Calculated properties

- SbInO3 (R3c, No. 161): MACE-MPA-0 (machine-learned potential) average volume per atom 16 Å³ per atom
- Sn4STe3 (C2/m): PET-OMat-S (machine-learned potential) formation energy per atom -0.3 eV atom⁻¹
- Al2Ta (Cmmm, No. 65): GGA-PBEsol average volume per atom 16 Å³ per atom
- HgHf5 (P4/mmm, No. 123): MS2 formation energy per atom -0.1 eV atom⁻¹
- Sn2Mn3VC2 (P3m1, No. 156): optPBE-vdW average DOS within approximately ±0.2 eV of the Fermi level 0.541 states/eV per atom, spin polarization P close to the Fermi level -40.60 %, largest atomic spin magnetic moment 2.099 Bohr magnetons
- BiLaCa2O6 (C2/m, No. 12): AM05 orientationally averaged effective hole mass (harmonic average) 1.534 m0
- Zn2Cd4SeS3Te2 (C2, No. 5): MACE-MPA-0 (machine-learned potential) formation energy per atom -0.6 eV atom⁻¹
- Sc3CdGa2 (P4/mmm): GGA-PBEsol average DOS within approximately ±0.2 eV of the Fermi level 0.609 states/eV per atom, VRH shear modulus G 37.63 GPa, E_VRH 97.88 GPa, elastic stiffness c11 103.1 GPa, elastic stiffness c12 66.81 GPa, elastic stiffness c13 75.08 GPa
- Zn5MgSe4Te2 (P31m, No. 157): SevenNet-l3i5 (machine-learned potential) VRH shear modulus G 17.96 GPa, E_VRH 48.07 GPa, elastic stiffness c11 73.71 GPa, elastic stiffness c12 40.58 GPa, elastic stiffness c13 30.99 GPa, elastic stiffness c33 94.60 GPa
- Cu3TlO2 (P2, No. 3), under an applied pressure of 5 GPa: HSE calculated band gap 0.4 eV
- A15 Mo3Ge: sX-LDA average DOS within approximately ±0.4 eV of the Fermi level 0.429 states/eV per atom
- HgMgCaF6 (Imm2, No. 44): GGA-PBEsol (remark: doubtful) orientationally averaged effective hole mass (harmonic average) 3.841 m0
- CdZn4O5 (I-4m2): MACE-MPA-0 (machine-learned potential) K0 117 GPa
- In2GaZnAu4La2 (C222, No. 21): r²SCAN (remark: without LO-TO splitting) ω_max(Γ) 178 cm-1
- 211 MAX phase AlTa2C: r²SCAN a 3.075 Å, c-axis length 13.93 Å, mass per unit volume 11.67 g/cm³, average nearest-neighbor distance 2.344 Å, minimum first-shell distance around Ta 2.177 Å, longest center-to-vertex distance in the Ta coordination polyhedron 2.177 Å; vs observed: a = 3.07, c = 13.8 Å (MAX phase), density 11.46 g/cm³
- MgSrZn2O4 (I-42m): r²SCAN mass per unit volume 4.999 g/cm³, average nearest-neighbor distance 2.032 Å, a 5.321 Å, c-axis length 7.194 Å, mean distance d_avg of the 4 nearest atoms from the Sr site 2.452 Å
- Sr2AuBiO6 (C2/m): DFT-LDA formation energy per atom -2.0 eV atom⁻¹
- Al3Mo4Ti (I4/mmm, No. 139): PET-OMat-S (machine-learned potential) (remark: without LO-TO splitting) ω_max(Γ) 375 cm-1
- GaCd2AgTe4 (Pmn2_1, No. 31): MACE-MPA-0 (machine-learned potential) K0 34 GPa
- 1T-ZrTe2: DFT-LDA average DOS within approximately ±0.2 eV of the Fermi level 0.323 states/eV per atom, mean magnitude of the group velocity on the Fermi surface 4.386 10⁵ m/s
- Na2GeCl4 (Cmmm): HISS K0 17 GPa
- Zn2Be2TeSe3 (C2, No. 5): PET-MAD-S 1.6 (machine-learned potential) average volume per atom 21 Å³ per atom
- TiNbCuAl5 (P4/mmm): PET-OMat-S (machine-learned potential) K0 116 GPa
- CuBaAs2 (R-3m, No. 166), at the lattice parameters of BaRhAs2: r²SCAN average DOS within approximately ±0.2 eV of the Fermi level 0.544 states/eV per atom, mean magnitude of the group velocity on the Fermi surface 5.381 10⁵ m/s, ħω_p (directional average) 4.833 eV, intraband plasma frequency ωp (E ∥ ab) 5.466 eV, ħω_p,c 3.209 eV, ρ0λ averaged over transport directions 13.63 10⁻¹⁶ Ω m²
- HgSr3F8 (Pm-3m, No. 221): GGA-PBEsol optical anisotropy Δn (ne − no) 0.000
- In9MoNb2 (Fmmm, No. 69): GGA-PBEsol average volume per atom 20 Å³ per atom
- PtHf2Se3Te3 (Cm, No. 8), uniaxial [010] strain of -1%: r2SCAN+D3(BJ) a 14.58 Å, lattice constant b 3.831 Å, c-axis length 9.019 Å, mass per unit volume 8.096 g/cm³, average nearest-neighbor distance 2.648 Å, minimum first-shell distance around Te 2.691 Å
- wurtzite BP (P6_3mc, No. 186): rSCAN (remark: doubtful: it includes the strain energy of another functional's geometry) energy difference ΔE with respect to the zincblende phase 14.06 meV per atom
- Y2SrO4 (Fd-3m, No. 227): GGA-PBEsol (remark: without LO-TO splitting) ω_max(Γ) 554 cm-1
- CuScSi (P6_3/mmc, No. 194), -0.8% isotropic strain within the (0001) plane: PET-MAD-S 1.6 (machine-learned potential) lowest ω_opt(Γ) (< 0 if imaginary) -112.1 cm-1
- RuLaK2O6 (Fm-3m, No. 225): GGA-PBEsol (remark: without LO-TO splitting) ω_max(Γ) 792 cm-1
- MoTiY2O8 (I-4, No. 82): CHGNet 0.3.0+D3(BJ) (machine-learned potential) lowest ω_opt(Γ) (< 0 if imaginary) -69.86 cm-1